Within MACE-MPA-0 (machine-learned potential), ZrTi2N3 (space group No. 71) is found to have a shear modulus (Hill average) of 124.6 GPa and a Young's modulus (Hill average) of 320.1 GPa.
GeSnSi4N8 (space group No. 6) was studied in PET-OMAD-S (machine-learned potential), where its shear modulus (Hill average) equals 78.33 GPa, its Young's modulus (Hill average) equals 205.2 GPa, its highest zone-centre vibration of the computed cell equals 994.0 cm⁻¹, its energy of mixing from GeSi5N8 and GeSn5N8 in the Pm structure equals 90.71 meV/atom, its Poisson's ratio (Hill average) equals 0.310 and its Vickers hardness (empirical estimate) equals 11.83 GPa.
MnTiAsSb (space group No. 156) was studied in MACE-MPA-0 (machine-learned potential), where its shear modulus (Hill average) equals 48.13 GPa, its Young's modulus (Hill average) equals 116.5 GPa, its elastic constant C11 equals 119.1 GPa, its elastic constant C12 equals 29.53 GPa, its elastic constant C13 equals 54.14 GPa and its elastic constant C33 equals 90.56 GPa.
Within DFT (LDA), SnGeI4 (space group No. 10) is found to have a shear modulus (Hill average) of 8.49 GPa, a Young's modulus (Hill average) of 21.98 GPa and a Poisson's ratio (Hill average) of 0.295.